Crystal; Space group; System; Theory; Remark; Energy of substitution [eV]
Na-Au-Sn compound Na2AuSn3; No. 194; tungsten at the sodium position (6-fold site), 1 in 8; PET-OMat-S (machine-learned potential); -; 4.01
Y3RhIn2Al3; P31m; Fe substituting for Al, 1 in 9; LDA; doubtful: it includes the strain energy of another functional's geometry; 2.01